Simulation summary

crystal  symmetry  case  method  remark  result
strontium carbide  C2/m  -  r2SCAN  -  mean electron effective mass 0.53 electron masses
CsKNaP  P$\bar{3}$m1  (10$\bar{1}$0) surface plane, 9.0 Å film  HLE16  -  electron affinity 1.39 eV
BaAlP$_2$O$_8$  P$\bar{3}$m1  neutral point defect H$_{\mathrm{i}}$, 36-atom cell, from the pure elements  WC  doubtful: it includes the strain energy of another functional's geometry  formation energy -1.39 eV
titanium monotelluride  Pnma  (110) surface plane, 9.7 Å film  MGGAC  -  density of states within about 0.2 eV of the Fermi level 0.792 states/eV per atom
La$_4$GaSn$_3$  Pmm2  point defect Zn$_{\mathrm{Ga}}$, 1 in 4  PBEsol  -  density of states within about 0.4 eV of the Fermi level 0.894 states/eV per atom
BaMgAg$_2$V$_2$O$_8$  P$\bar{3}$  point defect Zr$_{\mathrm{V}}$, 25% Zr  PBEsol  -  net spin moment of the cell 1 μB; largest spin moment on one atom 0.262 μB
CuSbSe  Pnma  (010) surface, 4.1 Å film  r2SCAN+D3(BJ)  -  surface energy 0.52 J/m²
Cs5KBi2  P-6m2  -  PBEsol  -  density of states within about 0.4 eV of the Fermi level 0.517 states/eV per atom
Fe3Co5  P3m1  Au substituting for Co (site 1 of 5), 20% Au  AM05  -  density of states within about 0.4 eV of the Fermi level 1.238 states/eV per atom; spin polarisation near the Fermi level -61.85 %; largest spin moment on one atom 2.701 μB
CuZn$_2$GaSe$_4$  R3m  neutral point defect V$_{\mathrm{Cu}}$, 32-atom cell  LDA  -  density of states within about 0.4 eV of the Fermi level 0.197 states/eV per atom
TiNb$_3$Ni$_4$  I4mm  -  PBEsol  -  volume 13.8 Å³ per atom
VW$_2$Cr$_3$  P4/mmm  (110) surface plane, 4.2 Å film  r2SCAN  -  work function 4.71 eV
HoCsSe$_2$  R$\bar{3}$m  -  PET-OMat-S+D3(BJ) (machine-learned potential)  -  volume 31.4 Å³ per atom
Sn$_3$HgMg$_4$S$_6$Te$_2$  I4mm  -  r2SCAN  -  density of states within about 0.4 eV of the Fermi level 0.110 states/eV per atom
HfSbSe$_4$  C2/m  2D sheet, 1 layer  r2SCAN+D3(BJ)  -  density of states within about 0.2 eV of the Fermi level 0.341 states/eV per atom
Ag$_{12}$AlSn$_3$  P4/mmm  -  r2SCAN  doubtful  density of states within about 0.4 eV of the Fermi level 0.263 states/eV per atom